C7H6N4Se3 (P-1) by LDA => mean electron mass 1.62 electron masses
ordered Mg0.125Cd0.75Zn0.125S (No. 111), under 4 GPa by r2SCAN => mean electron mass 0.19 electron masses
Ca2LaCuSe4 (No. 65) by PBEsol => mean electron mass 0.53 electron masses
Mg2CuAlS4 (No. 121) by PBEsol => mean electron mass 0.23 electron masses
V2OH2F2 (C2/c), +3.6% shear strain between [010] and [001] by HSE06 (remark: doubtful) => mean electron mass 2.86 electron masses
α-GeSe (Pnma), -1.5% uniaxial strain along [010] by r2SCAN => mean electron mass 0.25 electron masses
BaRhO6I (No. 149), under 5 GPa by TASK => mean electron mass 1.37 electron masses
BaZrO3 (I4/mcm), +6.75% shear strain between [100] and [001] by WC => mean electron mass 0.49 electron masses
Mg3Sn2S3Te2 (No. 160) by r2SCAN => mean electron mass 0.29 electron masses
RbLiWO4 (No. 173) by AM05 => mean electron mass 0.62 electron masses
K2TaSBr5 (No. 107) by HSE06 (remark: doubtful) => mean electron mass 1.22 electron masses
CaIn2GeCl6 (R3) by HSE06 => mean electron mass 0.84 electron masses